crystal & space group & system & functional & remark & result \\
\hline
rutile germanium oxide & P4_2/mnm & hydrogen-vacancy pair (H_i–V_Ge), charge -2, spin 1/2, about Cs symmetry, nucleus: Ge with 6 O at 1.86 to 1.92 Å, 1.92 Å from the atom with the most spin & r2SCAN on HSE06 geometries & - & nuclear quadrupole coupling constant CQ of ⁷³Ge 12.0 MHz; net unpaired spin inside the atomic Voronoi polyhedron -0.009 electrons \\
alpha-quartz silicon(IV) oxide & P3_221 & germanium-aluminum pair (Ge_Si–Al_Si), charge 0, spin 1/2, about C1 symmetry, nucleus: Ge with 4 O at 1.71 to 1.80 Å, part of the defect, 1.8 Å from the atom with the most spin & HSE06 & HSE06, which gave the structure, may spread the hole too far & nuclear quadrupole coupling constant CQ of ⁷³Ge -31.5 MHz; η 0.11; net unpaired spin inside the atomic Voronoi polyhedron -0.008 electrons; s-orbital spin population in the atom's PAW sphere -0.005 electrons; l = 1 component of the spin population in the atom's PAW sphere -0.012 electrons; d-orbital spin population in the atom's PAW sphere 0.003 electrons \\